the 180° domain wall on the (10-10) plane in wurtzite MgSe (the zigzag inversion boundary IDB*) was studied in r2SCAN (remark: not checked against measurements), where its wall energy equals 74.8 mJ/m², its barrier for the whole wall to move one step equals 177.9 mJ/m² and its change in polarization across the wall equals 100.4 μC/cm².
Within HSE06 on r²SCAN+rVV10 geometries, the 180° domain wall on the (11-20) plane in wurtzite Al0.583Mg0.208Zr0.208N (the armchair inversion boundary, one random arrangement of 240 sites) (remark: not checked against measurements) is found to have a wall energy of 207 mJ/m² and a mean barrier for the wall to move one step, held flat of 153 mJ/m².
the 180° domain wall on (31-40) in wurtzite ZnO (an IDB* with a kink every 3½ cells, whose step moves those kinks, at +3% biaxial strain across the polar axis) was studied in LDA on r²SCAN+rVV10 geometries (remark: not checked against measurements), where its wall energy equals 165.8 mJ/m² and its barrier for the whole wall to move one step equals 43.7 mJ/m².
Within HSE06 on r²SCAN+rVV10 geometries, the 180° DW on (010) in o-ZrO2 (Pca21) (with the tetragonal pattern reversed and the polar layers in register, which is locally Pbca, strained across the polar axis by 0% along a and +3% along b) (remark: not checked against measurements) is found to have a wall energy of 25.5 mJ/m² and a barrier for the whole wall to move one step (with oxygen crossing the cation plane) of 251.1 mJ/m².
Within HSE06 on r²SCAN+rVV10 geometries, the 180° domain wall on (010) in polar orthorhombic (Pca21) Zr0.821Ti0.179O2 (with the tetragonal pattern reversed and the polar layers in register, which is locally Pbca, one random arrangement of 168 sites) (remark: not checked against measurements) is found to have a wall energy of 44 mJ/m² and a mean barrier for the wall to move one step, held flat (with oxygen crossing the cation plane) of 255 mJ/m².
Within PBEsol on r²SCAN+rVV10 geometries, the 180° domain wall on the (10-10) plane in wurtzite Zn0.750Mg0.250O (the zigzag inversion boundary IDB*, one random arrangement of 216 sites) (remark: not checked against measurements) is found to have a wall energy of 157 mJ/m² and a mean barrier for the wall to move one step, held flat of 211 mJ/m².
Within HSE06 on r²SCAN+rVV10 geometries, the 180° domain wall on (21-30) in wurtzite AlN (an IDB* with a kink every 2½ cells, whose step moves those kinks, at +3% biaxial strain across the polar axis) (remark: not checked against measurements) is found to have a wall energy of 241.9 mJ/m² and a barrier for the whole wall to move one step of 143.2 mJ/m².
Within PBEsol, the 180° domain wall on (10-10) in wurtzite CuI (the zigzag inversion boundary IDB*) (remark: not checked against measurements; sensitive to the k-mesh; a lower form on the path isn't counted) is found to have a wall energy of -16.2 mJ/m².
Within PBEsol, the 180° DW on (100) in o-Hf0.5Zr0.5O2 (Pca21) (with the tetragonal pattern kept and the polar layers shifted by half a cell, cations ordered in planes that alternate along a) (remark: not checked against measurements; the cell's two walls may interact) is found to have a wall energy of 403.6 mJ/m² and a barrier for the whole wall to move one step (with oxygen staying in its cation tetrahedron) of 14.0 mJ/m².
the 180° DW on (100) in o-HfO2 (Pca21) (with the tetragonal pattern reversed and the polar layers in register, strained across the polar axis by +3% along a and 0% along b) was studied in LDA on r²SCAN+rVV10 geometries (remark: not checked against measurements), where its wall energy equals 287.7 mJ/m² and its barrier for the whole wall to move one step (with oxygen crossing the cation plane) equals 33.7 mJ/m².
Within r²SCAN on r²SCAN+rVV10 geometries, the 180° domain wall on the (10-10) plane in wurtzite Al0.833Sc0.167N (the zigzag inversion boundary IDB*, one random arrangement of 216 sites) (remark: not checked against measurements) is found to have a wall energy of 198 mJ/m² and a mean barrier for the wall to move one step, held flat of 467 mJ/m².
Within r2SCAN, the 180° domain wall on the (11-20) plane in wurtzite CdSe (the armchair inversion boundary, at +3% biaxial strain across the polar axis) (remark: not checked against measurements) is found to have a wall energy of 81.4 mJ/m², a barrier for the whole wall to move one step of 70.4 mJ/m² and a change in polarization across the wall of 88.5 μC/cm².
Within r2SCAN, the 180° domain wall on (31-40) in wurtzite BN (an IDB* with a kink every 3½ cells, whose step moves those kinks, at +2% biaxial strain across the polar axis) (remark: not checked against measurements) is found to have a wall energy of 818.2 mJ/m², a barrier for the whole wall to move one step of 450.9 mJ/m² and a change in polarization across the wall of 413.5 μC/cm².
Within HSE06 on r²SCAN+rVV10 geometries, the 180° domain wall on the (10-10) plane in wurtzite Al0.954Sc0.046N (the zigzag inversion boundary IDB*, one random arrangement of 216 sites) (remark: not checked against measurements) is found to have a wall energy of 225 mJ/m² and a mean barrier for the wall to move one step, held flat of 518 mJ/m².
the (110) boundary between ferroelectric domains with polarizations 180° apart in tetragonal KNbO3 (at -3% biaxial strain across the polar axis) was studied in r²SCAN+rVV10 (remark: not checked against measurements), where its wall energy equals 49.4 mJ/m², its change in polarization across the wall equals 123.7 μC/cm², its expansion across the wall equals 2 pm and its largest Bloch-like polar displacement in the wall equals 0.000 Å.
the 180° domain wall on (110) in tetragonal PbTiO3 (at +1% biaxial strain across the polar axis) was studied in r²SCAN+rVV10 (remark: not checked against measurements), where its wall energy equals 155.3 mJ/m², its barrier for the whole wall to move one step equals 49.2 mJ/m², its field that removes the barrier for the whole wall to move at 0 K equals 2.0 MV/cm, its change in polarization across the wall equals 177.4 μC/cm², its expansion across the wall equals 0 pm and its largest Bloch-like polar displacement in the wall equals 0.150 Å.
Within r²SCAN+rVV10, the 180° domain wall on the (11-20) plane in wurtzite ZnSe (the armchair inversion boundary, at +3% biaxial strain across the polar axis) (remark: not checked against measurements) is found to have a wall energy of 133.9 mJ/m², a barrier for the whole wall to move one step of 107.8 mJ/m² and a change in polarization across the wall of 109.5 μC/cm².
the 180° DW on (010) in o-Zr0.944Ti0.056O2 (Pca21) (with the tetragonal pattern kept and the polar layers in register, one random arrangement of 216 sites) was studied in HSE06 on r²SCAN+rVV10 geometries (remark: not checked against measurements; the walls aren't all flat), where its wall energy equals 210 mJ/m².
the 180° domain wall on the (31-40) plane in wurtzite MgTe (an IDB* with a kink every 3½ cells, whose step moves those kinks, at +3% biaxial strain across the polar axis) was studied in PBEsol (remark: not checked against measurements), where its wall energy equals 52.7 mJ/m², its barrier for the whole wall to move one step equals 28.1 mJ/m² and its change in polarization across the wall equals 79.3 μC/cm².
Within r2SCAN, the 180° domain wall on (11-20) in wurtzite InN (the armchair inversion boundary) (remark: not checked against measurements; one structure has almost no gap) is found to have a wall energy of 241.3 mJ/m² and a barrier for the whole wall to move one step of 203.7 mJ/m².
Within r²SCAN+rVV10, the 180° DW parallel to (11-20) in R3c LiNbO3 (the Y wall, at +1% biaxial strain across the polar axis) (remark: not checked against measurements) is found to have a wall energy of 166.6 mJ/m², a barrier for the whole wall to move one step of 40.9 mJ/m², a field that removes the barrier for the whole wall to move at 0 K of 3.5 MV/cm, a change in polarization across the wall of 161.7 μC/cm², an expansion across the wall of -3 pm and a largest Bloch-like polar displacement in the wall of 0.03 Å.
the 180° domain wall on the (10-10) plane in wurtzite BeO (the zigzag inversion boundary IDB*, at +2% biaxial strain across the polar axis) was studied in LDA on r²SCAN+rVV10 geometries (remark: not checked against measurements), where its wall energy equals 226.9 mJ/m² and its barrier for the whole wall to move one step equals 467.9 mJ/m².
Within PBEsol on r²SCAN+rVV10 geometries, the 180° domain wall on the (21-30) plane in wurtzite Ga0.750Sc0.250N (an IDB* with a kink every 2½ cells, whose step moves those kinks, one random arrangement of 216 sites) (remark: not checked against measurements) is found to have a wall energy of 257 mJ/m².
the 180° DW on (010) in o-Zr0.806Ti0.194O2 (Pca21) (with the tetragonal pattern kept and the polar layers in register, one random arrangement of 216 sites) was studied in LDA on r²SCAN+rVV10 geometries (remark: not checked against measurements; the walls aren't all flat), where its wall energy equals 124 mJ/m².
the 180° domain wall on (21-30) in wurtzite Al0.917Sc0.083N (an IDB* with a kink every 2½ cells, whose step moves those kinks, one random arrangement of 216 sites) was studied in PBEsol on r²SCAN+rVV10 geometries (remark: not checked against measurements), where its wall energy equals 247 mJ/m².
Within HSE06 on r²SCAN+rVV10 geometries, the 180° domain wall on the (10-10) plane in wurtzite Al0.704Sc0.296N (the zigzag inversion boundary IDB*, one random arrangement of 216 sites) (remark: not checked against measurements) is found to have a wall energy of 158 mJ/m² and a mean barrier for the wall to move one step, held flat of 368 mJ/m².
the 180° domain wall on the (21-30) plane in wurtzite Ga0.565Sc0.435N (an IDB* with a kink every 2½ cells, whose step moves those kinks, one random arrangement of 216 sites) was studied in PBEsol on r²SCAN+rVV10 geometries (remark: not checked against measurements), where its wall energy equals 196 mJ/m².
the 180° domain wall on (11-20) in wurtzite Al0.333Sc0.333Ga0.333N (the armchair inversion boundary, one random arrangement of 240 sites) was studied in PBEsol on r²SCAN+rVV10 geometries (remark: not checked against measurements), where its wall energy equals 193 mJ/m² and its mean barrier for the wall to move one step, held flat equals 180 mJ/m².
Within r²SCAN+rVV10, the 180° domain wall on the (10-10) plane in wurtzite Al0.574Sc0.213Y0.213N (the zigzag inversion boundary IDB*, one random arrangement of 216 sites) (remark: not checked against measurements) is found to have a wall energy of 184 mJ/m² and a mean barrier for the wall to move one step, held flat of 233 mJ/m².
the 180° domain wall on the (10-10) plane in wurtzite Ga0.667In0.333N (the zigzag inversion boundary IDB*, one random arrangement of 216 sites) was studied in r²SCAN on r²SCAN+rVV10 geometries (remark: not checked against measurements), where its wall energy equals 270 mJ/m² and its mean barrier for the wall to move one step, held flat equals 538 mJ/m².
the 180° domain wall on the (10-10) plane in wurtzite Al0.833Ca0.083Si0.083N (the zigzag inversion boundary IDB*, one random arrangement of 216 sites) was studied in PBEsol on r²SCAN+rVV10 geometries (remark: not checked against measurements), where its wall energy equals 234 mJ/m² and its mean barrier for the wall to move one step, held flat equals 498 mJ/m².
the 180° domain wall on the (21-30) plane in wurtzite Al0.583Ga0.417N (an IDB* with a kink every 2½ cells, whose step moves those kinks, one random arrangement of 216 sites) was studied in r²SCAN on r²SCAN+rVV10 geometries (remark: not checked against measurements), where its wall energy equals 326 mJ/m².